DFT results

AsH3 on the bare copper (100) surface, molecular adsorbate, areal density 0.99 nm⁻² by r2SCAN+rVV10 -> shortest As-Cu bond length between adsorbate and surface 2.37 Å, largest adsorption-induced change in As-H bond length -0.006 Å